First-principles data

| crystal | symmetry | functional | net magnetic moment [μB/atom] |
|---|---|---|---|
| SrNiO2 | Cmcm | r²SCAN | 0.50 |